First-principles data

Crystal	Symmetry	Method	Crystallographic density D_x [g/cc]	Formation energy with respect to competing phases [meV/atom]	Cohesion energy [eV atom⁻¹]
GeSbI2	P-3m1	r²SCAN+rVV10	5.24	41	2.65